[GGA-PBEsol] MgPt5Sn (P4/mmm), neutral Mg-on-Pt antisite (12-fold site), 28-atom cell, from the pure elements: ΔEf = -1.07 eV
[WC] trigonal Cd6STe5 (P3m1, #156), F_i (q = 0) defect, 36-site supercell, all Δμ = 0 relative to the elemental phases (remark: doubtful: it includes the strain energy of another functional's geometry): ΔEf = -2.02 eV
[GGA-PBEsol] orthorhombic La2PdAs (Cmcm, #63), Pd_As (q = 0) defect, 32-site supercell, all Δμ = 0 relative to the elemental phases: ΔEf = 2.26 eV
[GGA-PBEsol] ZrFeGa5 (P4/mmm), neutral Ga vacancy (12-fold site), 28-atom cell, from the pure elements: ΔEf = 1.02 eV
[GGA-PBEsol] monoclinic Ga4Al2P3Sb3 (Pm, #6), Ga_Sb (q = 0) defect (next to 1 Al and 3 Ga), 24-site supercell, all Δμ = 0 relative to the elemental phases (remark: doubtful): ΔEf = 0.72 eV
[WC] cubic Ba2CoReO6 (Fm-3m, #225), Co_Re (q = 0) defect, 40-site supercell, all Δμ = 0 relative to the elemental phases (remark: not the ground state; doubtful: it includes the strain energy of another functional's geometry): ΔEf = 3.43 eV
[BLYP] tetragonal CdFe2O4 (I4_1/amd, #141), Vac_Fe (q = 0) defect, 28-site supercell, all Δμ = 0 relative to the elemental phases (remark: doubtful: it includes the strain energy of another functional's geometry): ΔEf = 2.88 eV
[OFR2] CsLiSeO4 (F-43m), neutral Se vacancy, 56-atom cell, from the pure elements (remark: doubtful: it includes the strain energy of another functional's geometry): ΔEf = 9.92 eV